* α-cristobalite SiO2(101) slab with single (Q3) silanols at a coverage of 4.9 nm⁻², O atom (in C3H7O2V; bonded to C and V; accepting an H bond from O) of the adsorbed product of the step O-VO(OiPr)2* + H → O-VO(OiPr)* + iPrOH (earlier: VO(OiPr)3 binds at O-H and loses OiPr as iPrOH), coverage = 0.61/nm2: HSE06 ΔSCF on r2SCAN+rVV10 geometries (remark: not checked against measurements; the product may have lower forms) core-level O 1s binding-energy shift (relative to O bonded to C and V in gaseous VO(OiPr)3) -0.41 eV